DFT results

compound, symmetry, case, method, remark, mean radial displacement of the defect's first coordination shell (positive outward) [Å], maximum host-atom displacement [Å]
La8SiSb5, I-4, "neutral antisite Si on the Sb sublattice (site 1 of 2), 28-atom cell", r²SCAN, -, -0.104, 0.146
cadmium mercury zinc sulfide (Cd2HgZn2S5), Cm, "neutral antisite Hg on the Zn sublattice (site 2 of 2), 30-atom cell", r²SCAN, -, 0.190, 0.198
EuLiPSe4, Ama2, "neutral antisite Li on the P sublattice, 28-atom cell", GGA-PBEsol, -, 0.259, 1.161
scandium palladium silver oxide (Sc3PdAg3O8), C2/m, "neutral antisite Sc on the Ag sublattice (site 2 of 2), 30-atom cell", r²SCAN, -, -0.458, 1.340
barium yttrium oxide (BaY2O4), Cmcm, "neutral Y vacancy defect, 28-atom cell", r²SCAN, -, 0.239, 0.556
Ca-Zr-Ir compound CaZrIr2, P4/mmm, "neutral antisite Ca on the Zr sublattice, 32-atom cell", r²SCAN, -, 0.090, 0.091
cadmium aluminum telluride (CdAl2Te4), P-42m, "neutral antisite Al on the Cd sublattice, 28-atom cell", r²SCAN, -, -0.148, 0.150
Ba4PdSeI2, P2/m, "neutral Se-on-I antisite (site 1 of 2), 32-atom cell", r²SCAN, -, -0.206, 0.210
vanadium palladium silver sulfide (V2PdAgS4), P-3m1, "neutral antisite vanadium on the Ag sublattice, 32-atom cell", r²SCAN, doubtful, -0.019, 0.019
Hf3Ti2In3, P63/mcm, "neutral Hf-on-Ti antisite, 32-atom cell", r²SCAN, -, 0.051, 0.054
Sr-Ir-Ga-Sn compound SrIr2GaSn, P4/nmm, "neutral Ir vacancy defect (4-fold site), 30-atom cell", r²SCAN, -, -0.179, 0.199
Sc-Cu-Ga compound Sc2CuGa2, P4/mbm, "neutral antisite Sc on the Ga sublattice, 30-atom cell", r²SCAN, -, 0.099, 0.272
Zn5Mg3S5Se3, P3m1, "neutral Zn vacancy defect (site 1 of 5), 64-atom cell", r²SCAN, -, -0.100, 0.193
Mg-Zn-Ga compound Mg6ZnGa, Amm2, "neutral Zn vacancy defect, 32-atom cell", r²SCAN, -, -0.002, 0.055
Ga4NP2As, P3m1, "neutral As vacancy defect, 32-atom cell", r²SCAN, -, -0.089, 0.340
Ta2RuCo3, P63/mmc, "neutral Ta vacancy, 36-atom cell", GGA-PBEsol, -, -0.034, 0.351